Simulation summary

[transition-state theory on ωB97M-V//r²SCAN+rVV10] amorphous SiO2 with 4.1 OH per nm², p-toluidine adsorbed, 1.45 nm² cell (remark: not checked against measurements; one patch of a glass that a learned potential made; the slab has a lower form): Arrhenius activation energy of molecular desorption (250 °C) = 1.08 eV, log10 of the rate constant of molecular desorption in s⁻¹ (150 °C) = 5.7, log10 of the rate constant of molecular desorption in s⁻¹ (250 °C) = 8.2, log10 of the rate constant of molecular desorption in s⁻¹ (350 °C) = 9.8, log10 of the rate constant of molecular desorption in s⁻¹ (450 °C) = 11.0
[transition-state theory on HSE06-D3(BJ)//r²SCAN+rVV10] amorphous Al2O3 with 7.2 OH per nm², MoCl5 adsorbed on a full inhibitor layer of 1,2,4-triazole (bound by triazole + OH* → C2H2N3* + H2O; 2.7 per nm²), less one molecule per cell,, 1.11 nm² cell (remark: not checked against measurements; one patch of a glass that a learned potential made; the slab has a lower form; with estimated vibrations): Arrhenius activation energy of molecular desorption (400 °C) = 1.87 eV, log10 of the rate constant of molecular desorption in s⁻¹ (250 °C) = 0.1, log10 of the rate constant of molecular desorption in s⁻¹ (400 °C) = 4.1, log10 of the rate constant of molecular desorption in s⁻¹ (550 °C) = 6.7
[transition-state theory on HSE06-D3(BJ)//r²SCAN+rVV10] a-Si3N4 with 4.3 NH2/nm² and 4.3 NH/nm², acetic acid adsorbed, surface cell area 1.16 nm² (remark: not checked against measurements; one patch of a glass that a learned potential made; the slab has a lower form): Arrhenius activation energy of molecular desorption (250 °C) = 0.98 eV, log10 of the rate constant of molecular desorption in s⁻¹ (150 °C) = 6.5, log10 of the rate constant of molecular desorption in s⁻¹ (250 °C) = 8.8, log10 of the rate constant of molecular desorption in s⁻¹ (350 °C) = 10.3, log10 of the rate constant of molecular desorption in s⁻¹ (450 °C) = 11.3
[transition-state theory on r²SCAN+rVV10] clean Ru(0001), HfCl4 adsorbed on a full inhibitor layer of diethyl disulfide (bound by Et2S2 → 2 C2H5S*; 2.5 per nm²), less one molecule per cell,, surface cell area 1.57 nm² (remark: not checked against measurements; with estimated vibrations): Arrhenius activation energy of molecular desorption (250 °C) = 3.06 eV, log10 of the prefactor of molecular desorption in s⁻¹ (250 °C) = 17.6, log10 of the rate constant of molecular desorption in s⁻¹ (150 °C) = -18.9, log10 of the rate constant of molecular desorption in s⁻¹ (250 °C) = -11.9, log10 of the rate constant of molecular desorption in s⁻¹ (350 °C) = -7.2